With r2SCAN+rVV10, we obtain for bulk Janus 3R-MoSeS a highest phonon frequency of 443 cm-1, a mean phonon frequency of 249 cm-1, a Debye temperature of the mean phonon frequency of 477 K, a widest phonon gap of 43 cm-1, a zero point energy of 46.3 meV/atom and an isochoric specific heat at 298 K of 0.317 J/(g K).
Calculations on Na$_{3}$Ca$_{3}$AlP$_{4}$ (P6$_{3}$mc) with r2SCAN meta-GGA yield a highest phonon frequency of 436 cm-1, a highest longitudinal phonon frequency at gamma of 435 cm-1, a mean phonon frequency of 198 cm-1, a Debye temperature of the mean phonon frequency of 381 K, a widest phonon gap of 28 cm-1 and a zero point energy of 36.9 meV/atom.
With r2SCAN meta-GGA, we obtain for Sr$_{6}$Mg$_{23}$ (Fm$\bar{3}$m) a highest phonon frequency of 272 cm-1, a mean phonon frequency of 155 cm-1, a Debye temperature of the mean phonon frequency of 297 K, a widest phonon gap of 10 cm-1, a zero point energy of 28.7 meV/atom and an isochoric specific heat at 298 K of 0.633 J/(g K).
Calculations on TlGaSe$_{2}$ (I4/mcm) with r2SCAN+rVV10 yield a highest phonon frequency of 276 cm-1, a mean phonon frequency of 121 cm-1, a Debye temperature of the mean phonon frequency of 232 K, a widest phonon gap of 12 cm-1, a zero point energy of 22.5 meV/atom and an isochoric specific heat at 298 K of 0.222 J/(g K).
Calculations on LaMg$_{2}$MnN$_{4}$ (Pmn2$_{1}$) with r2SCAN meta-GGA yield a highest phonon frequency of 788 cm-1, a highest longitudinal phonon frequency at gamma of 786 cm-1, a mean phonon frequency of 374 cm-1, a Debye temperature of the mean phonon frequency of 718 K, a widest phonon gap of 34 cm-1 and a zero point energy of 69.6 meV/atom.
Calculations on FeI$_{2}$ (C2/m) with r2SCAN+U+rVV10 yield a highest phonon frequency of 197 cm-1, a highest longitudinal phonon frequency at gamma of 195 cm-1, a mean phonon frequency of 100 cm-1, a Debye temperature of the mean phonon frequency of 192 K, a widest phonon gap of 7 cm-1 and a zero point energy of 18.6 meV/atom.
Calculations on monoclinic RuAg2F8 (No. 12) with r2SCAN meta-GGA (remark: may be too low, without LO-TO splitting) yield a highest phonon frequency of 655 cm-1.
With r2SCAN meta-GGA, we obtain for BaGa(PO4)2 (C2/m) (remark: has imaginary modes; may be too low, without LO-TO splitting) a highest phonon frequency of 1043 cm-1.
Calculations on MnBAsO (Pmc21) with r2SCAN meta-GGA (remark: has imaginary modes; may be too low, without LO-TO splitting) yield a highest phonon frequency of 1179 cm-1.
Calculations on GaNbO$_{4}$ (C2/m) with r2SCAN meta-GGA yield a highest phonon frequency of 1018 cm-1, a highest longitudinal phonon frequency at gamma of 1018 cm-1, a mean phonon frequency of 387 cm-1, a Debye temperature of the mean phonon frequency of 743 K, a widest phonon gap of 0 cm-1 and a zero point energy of 72.0 meV/atom.
Calculations on Ni$_{7}$Si (Fm$\bar{3}$m) with r2SCAN meta-GGA yield a highest phonon frequency of 335 cm-1, a mean phonon frequency of 221 cm-1, a Debye temperature of the mean phonon frequency of 423 K, a widest phonon gap of 0 cm-1, a zero point energy of 41.0 meV/atom and an isochoric specific heat at 298 K of 0.411 J/(g K).
Calculations on RbInP2O7 (P21/c) with r2SCAN meta-GGA yield a highest phonon frequency of 1265 cm-1, a highest longitudinal phonon frequency at gamma of 1265 cm-1, a mean phonon frequency of 466 cm-1, a Debye temperature of the mean phonon frequency of 893 K, a widest phonon gap of 146 cm-1 and a zero point energy of 86.6 meV/atom.
Calculations on CuGaTiSe$_{3}$ (Cmcm) with r2SCAN meta-GGA (remark: has imaginary modes; may be too low, without LO-TO splitting) yield a highest phonon frequency of 284 cm-1.
With r2SCAN meta-GGA, we obtain for Hf$_{2}$ZrGeO$_{8}$ (I$\bar{4}$2m) a highest phonon frequency of 800 cm-1, a highest longitudinal phonon frequency at gamma of 795 cm-1, a mean phonon frequency of 388 cm-1, a Debye temperature of the mean phonon frequency of 745 K, a widest phonon gap of 0 cm-1 and a zero point energy of 72.2 meV/atom.
Calculations on Na$_{2}$Mg$_{2}$AsP (P4mm) with r2SCAN meta-GGA yield a highest phonon frequency of 365 cm-1, a highest longitudinal phonon frequency at gamma of 357 cm-1, a mean phonon frequency of 187 cm-1, a Debye temperature of the mean phonon frequency of 359 K, a widest phonon gap of 0 cm-1 and a zero point energy of 34.8 meV/atom.
Calculations on MgCdSe2 (Pmc21) with r2SCAN+rVV10 yield a highest phonon frequency of 325 cm-1, a highest longitudinal phonon frequency at gamma of 325 cm-1, a mean phonon frequency of 158 cm-1, a Debye temperature of the mean phonon frequency of 303 K, a widest phonon gap of 72 cm-1 and a zero point energy of 29.3 meV/atom.